Computed values

PET-MAD-S 1.6 (machine-learned potential) gives tetragonal copper gallium telluride CuGaTe₂ in P4/mmm, #123 a Debye characteristic temperature from elastic data of 233.6 K. Measurements on CuGaTe2 (chalcopyrite, I-42d) find a Debye temperature of 226 K (calorimetric, 0 K value, low-temperature specific heat).
PET-OMat-S (machine-learned potential) predicts that orthorhombic Si1 Sn1 in I2₁2₁2₁, #24 has a Debye characteristic temperature from elastic data of 300.1 K.
PBEsol predicts that tetragonal lutetium scandium indium nitride Lu₂ScInN₄ in I-4m2, #119 has a Debye characteristic temperature from elastic data of 527.5 K.
PBEsol gives hexagonal barium aluminum germanide BaAlGe in P-6m2, #187 a Debye characteristic temperature from elastic data of 299.7 K.
LDA gives orthorhombic In4 P3 Sb1 in Amm2, #38 a Debye characteristic temperature from elastic data of 263.4 K.
PBE gives fcc Fe in Fm-3m (remark: not the ground state) a Debye characteristic temperature from elastic data of 600.8 K. Experiment gives Fe (phase not stated) a Debye temperature of 470 K (mostly from low-temperature calorimetry).
MACE-MPA-0 (machine-learned potential) predicts that orthorhombic B1 Na1 Se2 in Amm2, #38 has a Debye characteristic temperature from elastic data of 209.9 K.
vdW-DF-C09 predicts that wurtzite GaP has a Debye characteristic temperature from elastic data of 419.3 K. Measurements on GaP (zincblende, F-43m) find a Debye temperature of 460 K (300 K).